Calculated properties

an O vacancy plus H close to the interface between SiO₂ and a polar face of GaN (amorphous SiO₂ on GaN(0001) (Ga face), interface no. 1, 1.2 Å from the interface into the SiO₂) was studied in DFT-r2SCAN (remark: one site in one model; a metastable level in HSE06; includes a wider rearrangement of the stack; the same calculation in HSE06 missed its lab check), where its transition level above valence band of GaN (0/-1) equals 2.14 eV.
the Ca_Ga substitutional defect near the Al₂O₃/GaN(0001) interface (Ga-face GaN(0001)/Al₂O₃, interface no. 1, 3.3 Å on the GaN side) was studied in TASK (remark: one site in one model; one charge is only metastable; involves a charge at which the stack's own anions bond to each other; the same calculation in HSE06 missed its lab check), where its transition level above valence band of GaN (+1/0) equals -0.03 eV.
Within DFT-HSE06, an N vacancy decorated with 2 H atoms in the interfacial region of Si₃N₄ on the polar faces of GaN (Ga-face GaN(0001)/Si₃N₄, interface no. 1, 1.4 Å on the GaN side) (remark: one site in one model; the passivant doesn't stay bonded at the defect; its depth differs with its charge; this method missed its lab check) is found to have a transition level above valence band of GaN (+3/+1) of 1.99 eV.